Task: estimate the DFT (PBEsol) result for As2 Ga1 In3 P2 (space group Pmm2).
Answer: cell length a 4.139 Å, unit-cell edge length b 4.153 Å, c lattice constant 11.80 Å, D_calc 5.125 g cm⁻³ and average distance from each atom to its closest neighbor 2.515 Å

Task: estimate the DFT (PBE) result for TiSiC2 (space group P3m1) (-1% uniaxial strain along [0001]).
Answer: cell length a 3.208 Å, c lattice constant 10.55 Å, D_calc 3.531 g cm⁻³, average distance from each atom to its closest neighbor 1.941 Å, minimum first-shell distance around Si 1.890 Å and longest center-to-vertex distance in the Si coordination polyhedron 1.945 Å

Task: estimate the DFT (PBE) result for wurtzite cadmium(II) sulfide (space group P63mc) (+1.6% isotropic strain within the (0001) plane).
Answer: cell length a 4.267 Å, c lattice constant 6.741 Å, D_calc 4.514 g cm⁻³, average distance from each atom to its closest neighbor 2.582 Å, minimum first-shell distance around Cd 2.582 Å and longest center-to-vertex distance in the Cd coordination polyhedron 2.587 Å
When unstrained CdS (hexagonal, P63mc) is measured, the density is 4.82 g/cm³ (298 K). When unstrained CdS (wurtzite, P63mc) is measured, a = 4.13, c = 6.74 Å (300 K).

Q: What does DFT (PBE) give for the vanadium silver silicide V3Ag4Si6 (space group I4/mmm)?
A: The cell length a is 3.662 Å and the c lattice constant is 29.52 Å.